* densified amorphous SiO2, one Ne atom: PBE0-D3(BJ) on r2SCAN+rVV10 geometries (remark: not checked against measurements; the glass is a bond-switching model) median lowest-site insertion energy E_ins (5 cells, free-gas reference, negative = bound) -0.03 eV
* organosilica glass (SiCOH) with Si:CH3 = 3:2 (model composition Si27C18O45H54), one NO molecule: PBE0-D3(BJ) on r2SCAN+rVV10 geometries (remark: not checked against measurements; the glass is a bond-switching model; the search can miss sites where the gas takes an electron or reacts; in some cells a structure isn't fully relaxed) median lowest-site insertion energy E_ins (5 cells, free-gas reference, negative = bound) -0.23 eV